Computed values

crystal; case; method; remark; lower bound on log10 of the ratio of uptake rates, Ru(0001) to HfO2, at 150 °C; upper bound of log_10(r_Ru(0001)/r_HfO2), r = uptake rate, at 150 °C
clean Ru(0001) vs. amorphous HfO2 with 6.7 OH/nm²; "initial uptake of tetrakis(tert-butoxo)hafnium after the inhibitor (dimethylamino)trimethylsilane (100 Pa; a layer with a one-molecule gap in each cell wherever it stays), gas-phase precursor at a pressure of 10 Pa"; transition-state theory on optB88-vdW//r2SCAN+rVV10 (no better than guessing on published processes); "r2SCAN+rVV10 missed its lab check on sticking probabilities; first steps on ideal surfaces, not a film's selectivity; one patch of a glass that a learned potential made; the limits are for a further step that takes 1 s or no time; this approach missed its lab check on selectivity; uptake on HfO2 is rough; uptake on Ru(0001) may be too high"; 0.0; 9.5